We ran HSE06 + SOC on holes in ScNbCo2Bi2 (Pmn21) and found that its (S²σ/τ)_max at T = 600 K subject to abs(S) ≥ 100 μV/K is 17 ×10¹⁰ W/(m K² s).